First-principles data

Ga2S3 (gallium sesquisulfide) (Imm2, orthorhombic), (010) face, terminated by GaS over S, from the bulk band edges by r2SCAN → electron affinity 4.37 eV
BaMo0.65W0.35O4 (I41/a), random alloy by HSE06 → computed band gap with spin-orbit coupling 5.63 eV, computed gap bowing 0.96 eV
AgPO3 (silver metaphosphate) (P21/c, monoclinic), H at an interstitial site (H_i), optimal growth conditions for forming the defect by r2SCAN with HSE06 band edges → formation energy with Fermi level in mid gap 1.03 eV
Ca5 Co1 O6 (131) surface (C2/m, monoclinic), terminated by Ca5 Co1 O6 over Ca5 Co1 O6 by r2SCAN+U → outer atoms move out from slab middle (O) -0.05 Å, outer atoms move out from slab middle (Ca) 0.01 Å, outer atoms move out from slab middle (Co) -0.24 Å
In1 Rh2 Y2 (001) surface (Immm, orthorhombic), terminated by Y over Rh2In by r2SCAN → tensile surface stress averaged over directions 2.0 N/m
LiNO3·3H2O (110) surface (Cmcm, orthorhombic), terminated by a half-occupied layer of Li over 2 O, from the bulk band edges by HSE06 → electron affinity 3.03 eV
Ag3 As2 K3 (R-3m, rhombohedral), Ge replacing As (Ge_As) by r2SCAN+rVV10 with HSE06 band edges → emission width at 300 K (electron capture at charge 0) 0.24 eV
YRuSi (Pnma), (100) surface, ending in Y over Ru by r2SCAN → tensile surface stress averaged over directions 2.4 N/m
Ag1 Au1 Se3 Te1 (P21/m, monoclinic), H at an interstitial site (H_i) by HSE06 → transition level above valence band (+1/0) 0.20 eV, transition level below conduction band (+1/0) 0.02 eV
As4 Be1 Ge2 Zn1 (I-42m, tetragonal), Al replacing Ge (Al_Ge), optimal growth conditions for forming the defect by r2SCAN with HSE06 band edges → formation energy with Fermi level in mid gap 0.19 eV
Pd1 Sb2 Sr2 (20-1) surface (C2/m, monoclinic), terminated by Sb over Sr by r2SCAN+rVV10 → work function 3.40 eV
Ca2 Fe1 O6 Rh1 (P-1, triclinic) by r2SCAN → formation energy -2.04 eV/atom
Fe2P-type Pt2Ge (P-62m), (10-10) surface, ending in Pt over Ge, Pt and Pt2Ge by r2SCAN → outer atoms move out from slab middle (Pt) -0.20 Å
Ni1 Pd1 Si2 (001) surface (Pmc21, orthorhombic), terminated by a half-occupied layer of Si over NiPd and, on the other side, terminated by a half-occupied layer of Si over Si and NiPd by r2SCAN → mean surface energy 1.87 J/m², mean tensile surface stress averaged over directions 2.2 N/m
As7 Ga8 Sb1 (F-43m, cubic), H at an interstitial site (H_i), optimal growth conditions for forming the defect by r2SCAN with HSE06 band edges → formation energy with Fermi level at valence band top (charge +1) 1.55 eV, formation energy with Fermi level at valence band top (charge -1) 2.84 eV
Ba4 S3 Se1 (Cmmm, orthorhombic), N replacing S (N_S), 2d site at (0, 0, 0.5) by HSE06 → transition level above valence band (0/-1) 2.00 eV, transition level below conduction band (0/-1) 0.99 eV
HoZn2 (Imma), (101) surface, ending in 2 Zn over Ho by r2SCAN → outer atoms move out from slab middle (Zn) -0.03 Å
Ca1 In1 (110) surface (Pm-3m, cubic), terminated by Ca1 In1 over Ca1 In1 by r2SCAN → tensile surface stress averaged over directions 1.4 N/m
Mg2OSe (Pmmn), N on O's site by r2SCAN with HSE06 band edges → transition level above valence band (0/-1) 1.08 eV, transition level below conduction band (0/-1) 2.49 eV
Al2 As4 Ba2 Ca1 (C2/m, monoclinic), Ca vacancy (V_Ca), optimal growth conditions for forming the defect by r2SCAN+rVV10 with HSE06 band edges (remark: further charges may be stable) → formation energy with Fermi level at valence band top (charge +2) 1.83 eV, formation energy with Fermi level at valence band top (charge 0) 2.13 eV, formation energy with Fermi level at valence band top (charge -2) 3.13 eV
Ca1 Ni2 O4 (P2/c, monoclinic), neutral Ca vacancy (V_Ca), 2e site (0, 0.14, 0.25), under Ca-rich conditions by r2SCAN+U → formation energy 7.59 eV
Mo1 S4 W1 (010) surface (Cmm2, orthorhombic), terminated by 2 S over WMo by r2SCAN+rVV10 → outer atoms move out from slab middle (S) 0.00 Å
Bi2SiO5 (Cmc21), N on O's site, site 4a at 0 0.48 0.7 by r2SCAN with HSE06 band edges → transition level above valence band (0/-1) 1.46 eV, transition level below conduction band (0/-1) 2.57 eV
Br1 Sb1 Sr1 Zn1 (R-3m, rhombohedral) by r2SCAN+rVV10 → formation energy -1.25 eV/atom